- gaseous Ge(allyl)Cl3, name: (allyl)trichlorogermane: ωB97M-V//ωB97X-D3(BJ) (remark: not checked against measurements) first vertical ionization energy 9.84 eV, first adiabatic ionization energy 9.26 eV, AEA 1.37 eV, vertical detachment energy of the anion 3.21 eV
- the gas-phase ion-pair formation e⁻ + Ga(O)H → GaH⁺ + O⁻ + e⁻: ωB97M-V//ωB97X-D3(BJ) (remark: not checked against measurements; unsure, as CCSD(T) disagrees) thermodynamic threshold (T = 0 K) 11.14 eV
- amorphous HfO2 with 6.7 OH per nm², Mo atom (in ClMoO2; bonded to 2 O and Cl, and to 2 O of the surface) of the adsorbed product of the step O-H* + MoO2Cl2 → O-MoO2Cl* + HCl, coverage 0.84 per nm²: r2SCAN ΔSCF on r2SCAN+rVV10 geometries (remark: its lab check passed, but had no case like this; one small patch, and a learned potential made the glass; its calibration, in a metal, may not carry over; the product may have lower forms; less sure, as electrons probably drifted into a level that the hole pulls down; functionals disagree widely; less sure for a transition metal in a compound) Mo 3d5/2 binding energy (referenced to the vacuum level of the adsorbate-free surface, calibrated to one measured line) 236.96 eV
- crystalline InGaZnO4 (R3m) at a substitutional Ge doping level of 3.1×10²¹/cm³ (In-site fraction 25%), Ga/Zn layer-ordered crystal, periodic neutral dopants, pristine r2SCAN cell, no SOC: HSE06 on r2SCAN geometries (remark: this method missed its lab check) Fermi energy measured from the top of the valence band 4.474 eV, blue shift of the absorption edge 1.485 eV, optical (conductivity) effective mass of electrons 0.614 m0, bare free-carrier plasmon energy 2.62 eV
- Cl interstitial in amorphous InGaZnO4 (cooling rate 3 K/ps), site where it sits as a chloride ion in charge state -1, Cl bonded to Zn at 2.41 Å and In at 2.58 Å, EF at the CBM, relative to ½Cl2: DFT-HSE06 (remark: a learned potential made the glass; not checked against measurements; one site in one model) E_form, charge state -1 0.04 eV
- insertion Al(CH3)2Cl(g) + SiF2(g) → Al(SiClF2)(CH3)2(g): ωB97M-V on a saddle from the learned potential OrbMol-v2 (remark: not checked against measurements; DFT didn't confirm this saddle) electronic energy of the transition structure in step 2 of the 2-step singlet mechanism referenced to the isolated reactants -49.0 kJ mol⁻¹
- the second transition state in the aqueous cleavage of the Si-N bond of Si(NHSiH3)3-NH2 (a cluster model of silicon nitride) by H2O2 (keeping its O-O bond), 3 further explicit waters, etchant at 1 mol/L, associative path; at this point: Si-N breaks: ωB97M-V/SMD//B3LYP-D4 bond order (Wiberg) of the Si–N linkage to the departing fragment 0.16, IAO net charge q(Si) of the central atom 1.75 e, intrinsic atomic orbital (IAO) charge of the departing nitrogen -0.82 e
- bare Cu(111) surface, ordered monolayer of the carboxylic acid C19H38O2 (R-COOH → RCOO* + ½ H2, R = octadecyl), molecules packed at 5.21 per nm², 2 to a cell: rev-vdW-DF2 (remark: this kind of calculation missed its lab check; such changes were mostly too negative) work-function modification Δϕ due to the coating -1.03 eV
- interstitial H in amorphous In-Ga-Zn oxide (In:Ga:Zn = 1:1:2), 162-atom sample no. 1: HSE06 (relaxed in HSE06) + transition-state theory with r2SCAN prefactors (remark: a learned potential made the glass; the activation energy is too high, to judge by measurements) defect diffusivity at 100 °C in charge state +1, as log10(D in cm²/s) -17.9, defect diffusivity at 200 °C in charge state +1, as log10(D in cm²/s) -14.4, defect diffusivity at 300 °C in charge state +1, as log10(D in cm²/s) -12.2, defect diffusivity at 400 °C in charge state +1, as log10(D in cm²/s) -10.7
- amorphous SiO2 with 4.1 OH per nm², reaction [C2H3O2]* + Hf(OtBu)4 → OtBu* + [C2H3O2]Hf(OtBu)3 (Hf(OtBu)4 = tetrakis(tert-butoxo)hafnium) at a full inhibitor layer of acetic acid (bound by AcOH + OH* → C2H3O2* + H2O; 3.4 per nm²), less one molecule per cell,, 1.45 nm² cell: rev-vdW-DF2//r2SCAN+rVV10 (remark: not checked against measurements; one patch of a glass that a learned potential made; the slab has a lower form) ETS − E(separated reactants) 0.10 eV, reaction barrier from the adsorbed state 1.02 eV, energy change of reaction from isolated reactants to adsorbed products -0.17 eV, reaction energy to the fully separated products, referenced to the separated reactants -0.51 eV
- N on O's site in amorphous Ga-Zn oxide (Ga:Zn = 2:1), at an O site originally bonded to Ga at 1.84 Å, Ga at 1.86 Å, Ga at 1.87 Å, Fermi level at the conduction band minimum, against ½N2 and ½O2: HSE06 (relaxed in HSE06) (remark: a learned potential made the glass; not checked against measurements, and a related check on crystals missed; one site in one model) E_form, charge state +1 6.13 eV, E_form, charge state 0 4.61 eV, E_form, charge state -1 2.90 eV
- gaseous RuBr(CO)3⁻, singlet, anion of: bromotricarbonylruthenium: ωB97X-D3(BJ) largest C–Ru–C bond angle 143 °
- decomposition of adsorbed Ru(PF2)(PF3) to adsorbed Ru(PF3) and adsorbed PF2 on the Ru(0001) surface: harmonic transition-state theory on RPBE//rev-vdW-DF2 lg(k_fwd/s⁻¹) at 200 °C 6.2, lg(k_fwd/s⁻¹) at 300 °C 7.4, lg(k_fwd/s⁻¹) at 400 °C 8.3
- fluorine substituting for oxygen in amorphous indium gallium zinc oxide (In:Ga:Zn = 5:1:3), O site with Zn–O = 2.10 Å and In–O = 2.10, 2.12, 2.33 Å before defect formation, EF = E_CBM, chemical potentials from ½F2 and ½O2: HISS (remark: a learned potential made the glass; not checked against measurements; one site in one model) E_form, charge state +1 -0.75 eV
- amorphous mixed oxide of indium, gallium and zinc in the atomic proportions 2:1:1, O atom (neighbours In at 2.09 Å (which has 5 O), In at 2.12 Å (4 O), In at 2.18 Å (6 O), In at 2.53 Å (6 O); 2.87 Å from the defect) at interstitial H (charge -1; as H on metal; nearest metals In at 1.7 Å, Zn at 2.3 Å, Ga at 3.0 Å, In at 3.4 Å and In at 3.4 Å): HSE06 on r2SCAN geometries (remark: such values missed their lab check; a learned potential made the glass; usually not the lowest form at this charge) oxygen-17 quadrupolar coupling C_Q 3.70 MHz, asymmetry parameter η of the electric field gradient tensor 0.35
- C (space group Fd-3m), in biaxial tension in (110), equal strains in the plane, free along its normal: DFT-r2SCAN mean in-plane Cauchy stress at a biaxial strain of 12% 87.5 GPa, mean in-plane Cauchy stress at a biaxial strain of 14% 91.7 GPa, mean in-plane Cauchy stress at a biaxial strain of 16% 93.1 GPa, mean in-plane Cauchy stress at a biaxial strain of 18% 92.1 GPa, mean in-plane Cauchy stress at a biaxial strain of 20% 85.3 GPa
- Hg2Cd (space group I4/mmm), r2SCAN structure: r2SCAN + Boltzmann transport with a constant mean free path (remark: not checked against measurements; the lattice has imaginary phonons at 295 K in one or more functionals) Δρ⊥/ρ0 (orbital, averaged over three axes, Bλ = 100 T·nm) 2.0 %, Δρ⊥/ρ0 (orbital, averaged over three axes, Bλ = 1000 T·nm) 42 %, relative resistivity change from orbital motion in a longitudinal magnetic field, averaged over three axes at Bℓ = 100 T nm 1.4 %, relative resistivity change from orbital motion in a longitudinal magnetic field, averaged over three axes at Bℓ = 1000 T nm 24 %
- gaseous AlMe2Cl(AsH3): PBE0-D3(BJ) d_Al-C (central atom-ligand bond) 1.953 Å, d_Al-Cl (central atom-ligand bond) 2.152 Å, d_Al-As (central atom-ligand bond) 2.681 Å, IAO net atomic charge on the central aluminum atom 0.96 e, Bader partial charge on the Al centre 2.32 e
- ZnO (wurtzite), Ca content 33.3% of cation sites, zero external stress, random alloy modelled by one Zn32Ca16O48 SQS: DFT (LDA) (remark: not checked against measurements) static dielectric constant in the c-plane, strain-clamped 8.48, static dielectric constant parallel to c at constant strain, ε∥^S 10.87
- Mg3Ir (space group P6_3cm), structure optimized with r2SCAN: DFT-HSE06 G/A (ballistic) across (0001) 0.434 ×10¹⁵ S/m², G/A (ballistic) across (10-10) 0.426 ×10¹⁵ S/m², G/A (ballistic) across (11-20) 0.430 ×10¹⁵ S/m², G/A (ballistic) across (10-11) 0.473 ×10¹⁵ S/m²
- bare C54-TiSi2(001), C atom (bonded to H, 2 C and Co; one of 5 alike) of intact adsorbed CoCp(CO)2, coverage 0.64 per nm²: r2SCAN ΔSCF on r2SCAN+rVV10 geometries (remark: not checked against measurements; the thin slab distorts; the surface is metastable, as it has a lower form; at best metastable, as a reacted form is lower; a bond of the surface opens) core-level C 1s binding-energy shift (relative to C bonded to H, 2 C and Co in gaseous CoCp(CO)2, after adding the adsorbate-free surface's work function) -2.36 eV, initial-state part of the C 1s shift (relative to C bonded to H, 2 C and Co in gaseous CoCp(CO)2, after adding the adsorbate-free surface's work function) -0.17 eV, final-state (screening) part of the C 1s shift (relative to C bonded to H, 2 C and Co in gaseous CoCp(CO)2, after adding the adsorbate-free surface's work function) -2.19 eV
- van der Waals stack of 4 MoSe2 layers ordered AbA, BcB, CaC, AbA from the bottom up, atomic planes listed from the bottom, A/B/C for anions and a/b/c for cations: HSE06 on r2SCAN+rVV10 geometries (remark: not checked against measurements) avg. ESP at layer 2 atoms minus avg. ESP at layer 1 atoms (bottom-up numbering) -38.9 mV, avg. ESP at layer 3 atoms minus avg. ESP at layer 2 atoms (bottom-up numbering) -48.1 mV, avg. ESP at layer 4 atoms minus avg. ESP at layer 3 atoms (bottom-up numbering) -54.3 mV
- N on S's site beside N on S's site across the layer in free-standing monolayer 2H-WS2: r2SCAN+rVV10+SOC (remark: such values missed their lab check) (0/-1) acceptor level above the valence band 0.89 eV, (0/-1) acceptor level below the conduction band 0.82 eV, ε(0/-1) − E_vac -4.83 eV, (-1/-2) double acceptor level above the valence band 1.68 eV, (-1/-2) double acceptor level below the conduction band 0.03 eV, ε(-1/-2) − E_vac -4.04 eV
- the gas-phase dissociative ionization e⁻ + WO2(OMe)2 → WO(OMe)2 + O⁺ + 2 e⁻: B2GP-PLYP-D3(BJ)//ωB97X-D3(BJ) (remark: not checked against measurements) thermodynamic threshold (T = 0 K) 20.72 eV